WTiN₂ (P3m1, No. 156), O_N (next to 1 Ti and 3 W), 6.25% O-doped by r2SCAN meta-GGA -> density of electronic states g(E) within roughly 0.4 eV on either side of the Fermi level 0.475 states/eV per atom
TiTe2 (P63mc), neutral Te vacancy (site 2 of 2), 24-atom cell by HSE06+D3(BJ) -> density of electronic states g(E) within roughly 0.4 eV on either side of the Fermi level 0.290 states/eV per atom
CaRh3Ge2 (P6/mmm) by DFT (PBEsol) (remark: doubtful) -> density of electronic states g(E) within roughly 0.4 eV on either side of the Fermi level 0.448 states/eV per atom
Al₂InNiRh₂Hf₃ (Cm, No. 8), neutral V_Rh, simulation box of 27 atoms by r²SCAN+SOC -> density of electronic states g(E) within roughly 0.4 eV on either side of the Fermi level 0.483 states/eV per atom
Al₅CoTa (P4/mmm, No. 123), Pd_Co, 1 in every 4 substituted by WC -> density of electronic states g(E) within roughly 0.4 eV on either side of the Fermi level 0.492 states/eV per atom
IrRh₃Ge₄ (Pm, No. 6), neutral Ge_Ir, simulation box of 32 atoms by r2SCAN meta-GGA -> density of electronic states g(E) within roughly 0.4 eV on either side of the Fermi level 0.290 states/eV per atom
Hf₃N (R3̄c, No. 167), Ti_Hf, 1 in every 24 substituted by OFR2 -> density of electronic states g(E) within roughly 0.4 eV on either side of the Fermi level 0.645 states/eV per atom
PdPtRhNb (I4̄m2, No. 119) by r2SCAN meta-GGA -> density of electronic states g(E) within roughly 0.4 eV on either side of the Fermi level 0.631 states/eV per atom